Computed values

PdZnIn in Cmcm
functional: r2SCAN
line resistivity at 8 nm linewidth and 300 K (square cross-section, r2SCAN): 20.9 μΩ·cm

N4Sc2Zr3 in C2/m
functional: r2SCAN
line resistivity at 8 nm linewidth and 300 K (square cross-section, r2SCAN): 44.2 μΩ·cm

B4HfMg in Immm
functional: r2SCAN
line resistivity at 8 nm linewidth and 300 K (square cross-section, r2SCAN): 25.3 μΩ·cm

CaCu4Al8 in I4/mmm
functional: r2SCAN
line resistivity at 8 nm linewidth and 300 K (square cross-section, r2SCAN): 26.1 μΩ·cm

CsCl-type ZnZr
functional: r2SCAN
line resistivity at 8 nm linewidth and 300 K (square cross-section, r2SCAN): 93.5 μΩ·cm

C2TiV in R-3m
functional: r2SCAN
line resistivity at 8 nm linewidth and 300 K (square cross-section, r2SCAN): 38.9 μΩ·cm

anti-CdI2-type Ti2O in P-3m1
functional: r2SCAN
line resistivity at 8 nm linewidth and 300 K (square cross-section, r2SCAN): 22.6 μΩ·cm

Y3As2Se in Immm
functional: r2SCAN
line resistivity at 8 nm linewidth and 300 K (square cross-section, r2SCAN): 32.9 μΩ·cm

In3Te2 in R-3m
functional: r2SCAN
line resistivity at 8 nm linewidth and 300 K (square cross-section, r2SCAN): 47.4 μΩ·cm

gamma-MoC in P-6m2
functional: r2SCAN
line resistivity at 8 nm linewidth and 300 K (square cross-section, r2SCAN): 22.5 μΩ·cm

SbSc5Te4 in R-3m
functional: r2SCAN
line resistivity at 8 nm linewidth and 300 K (square cross-section, r2SCAN): 65.7 μΩ·cm

GeNTi2 in P6_3/mmc
functional: r2SCAN
line resistivity at 8 nm linewidth and 300 K (square cross-section, r2SCAN): 22.9 μΩ·cm

ZrTa2C3 in P-3m1
functional: r2SCAN
line resistivity at 8 nm linewidth and 300 K (square cross-section, r2SCAN): 34.5 μΩ·cm

HfN3Ti2 in Immm
functional: r2SCAN
line resistivity at 8 nm linewidth and 300 K (square cross-section, r2SCAN): 27.8 μΩ·cm

Ga5Ni2Y in Immm
functional: r2SCAN
line resistivity at 8 nm linewidth and 300 K (square cross-section, r2SCAN): 30.8 μΩ·cm

Ti5GeSi2 in Cmcm
functional: r2SCAN
line resistivity at 8 nm linewidth and 300 K (square cross-section, r2SCAN): 42.9 μΩ·cm

B2 RuSc in Pm-3m
functional: r2SCAN
line resistivity at 8 nm linewidth and 300 K (square cross-section, r2SCAN): 11.5 μΩ·cm

BHoNi2 in Pnma
functional: r2SCAN
line resistivity at 8 nm linewidth and 300 K (square cross-section, r2SCAN): 94.2 μΩ·cm

Ir4Cu in R-3m
functional: r2SCAN
line resistivity at 8 nm linewidth and 300 K (square cross-section, r2SCAN): 11.3 μΩ·cm

SY2Zn in Cmcm
functional: r2SCAN
line resistivity at 8 nm linewidth and 300 K (square cross-section, r2SCAN): 63.9 μΩ·cm

In3O6Si in R-3
functional: r2SCAN
line resistivity at 8 nm linewidth and 300 K (square cross-section, r2SCAN): 111.5 μΩ·cm

GeHf3N in Cmcm
functional: r2SCAN
line resistivity at 8 nm linewidth and 300 K (square cross-section, r2SCAN): 28.9 μΩ·cm

Ca2In3Sn3 in R-3m
functional: r2SCAN
line resistivity at 8 nm linewidth and 300 K (square cross-section, r2SCAN): 30.6 μΩ·cm